Simulation summary

With r2SCAN, we obtain for CuRhRuTa in F-43m, cubic a density of states at the Fermi energy of 1.00 per eV per atom. Calculations on Cr2RhTe6 in P-31m with r2SCAN+rVV10 yield a density of states at the Fermi energy of 0.48 per eV per atom. Calculations on Y4CAsSe2 in P2/m, monoclinic with r2SCAN yield a density of states at the Fermi energy of 0.24 per eV per atom. Calculations on RhCoW2 in P4/mmm, tetragonal with r2SCAN yield a density of states at the Fermi energy of 0.45 per eV per atom. Calculations on Hf3Ni2RhGa3 in P-62m with r2SCAN yield a density of states at the Fermi energy of 0.38 per eV per atom. Calculations on ordered Sn2Se0.5S2.5 in C2/m, monoclinic with r2SCAN+rVV10 yield a density of states at the Fermi energy of 0.27 per eV per atom. Calculations on Mo3Ta3N4 in P4mm, tetragonal with r2SCAN yield a density of states at the Fermi energy of 0.30 per eV per atom. With r2SCAN, we obtain for Zn2Ca3Si2 in C2/m, monoclinic a density of states at the Fermi energy of 0.41 per eV per atom.